Task: estimate the r2SCAN result for the (001) face of tetragonal Mg₃Co₄GaSnGe₃ in P4/nmm, no. 129 (slab: large).
Answer: carbon adsorption energy calculated with the r²SCAN functional 2.31 eV, ΔE_ads(CH₃) at the r²SCAN level 0.59 eV and difference in adsorption energy (C minus CH₃) at the r2SCAN level 1.73 eV

Task: estimate the r2SCAN result for the (110) face of cubic Mg₂Pt₃B in P4₃32, no. 212 (slab: large).
Answer: carbon adsorption energy calculated with the r²SCAN functional 2.68 eV

Task: estimate the r2SCAN result for the (110) face of tetragonal Cu₂AuZn₂ in I4/mmm, no. 139 (slab: large).
Answer: carbon adsorption energy calculated with the r²SCAN functional 3.36 eV, ΔE_ads(CO) at the r²SCAN level -0.75 eV and difference in adsorption energy (C minus CO) at the r2SCAN level 4.11 eV

Task: estimate the r2SCAN result for the (0001) face of trigonal Ni₆Cu₃InGa₂ in P3̄m1, no. 164 (slab: large).
Answer: carbon adsorption energy calculated with the r²SCAN functional 4.50 eV, ΔE_ads(CH₃) at the r²SCAN level 1.04 eV and difference in adsorption energy (C minus CH₃) at the r2SCAN level 3.47 eV

Q: What does r2SCAN give for MgMo2Si2 in P4/mbm (slab: large) (remark: +1.58 eV on another face)?
A: The carbon adsorption energy calculated with the r²SCAN functional is 1.25 eV.

Task: estimate the r2SCAN result for the (110) face of tetragonal Mn₃B in P4₂/n, no. 86 (slab: large).
Answer: carbon adsorption energy calculated with the r²SCAN functional 1.75 eV, oxygen adsorption energy calculated with the r²SCAN functional -0.98 eV and r2SCAN adsorption energy of C relative to that of O 2.72 eV

Task: estimate the r2SCAN result for the (0001) surface of Pt2SbTe3 in P-3m1 (slab: large).
Answer: carbon adsorption energy calculated with the r²SCAN functional 4.85 eV, ΔE_ads(CH₃) at the r²SCAN level 0.55 eV and difference in adsorption energy (C minus CH₃) at the r2SCAN level 4.30 eV

Task: estimate the r2SCAN result for the (110) face of B2 NiGa in Pm3̄m, no. 221 (slab: large).
Answer: carbon adsorption energy calculated with the r²SCAN functional 3.07 eV, ΔE_ads(CH₃) at the r²SCAN level 1.08 eV and difference in adsorption energy (C minus CH₃) at the r2SCAN level 1.99 eV

Task: estimate the r2SCAN result for the (101) face of tetragonal CaNi₃Zn₈ in I4₁/amd, no. 141 (slab: large).
Answer: carbon adsorption energy calculated with the r²SCAN functional 2.53 eV, oxygen adsorption energy calculated with the r²SCAN functional -1.16 eV and r2SCAN adsorption energy of C relative to that of O 3.70 eV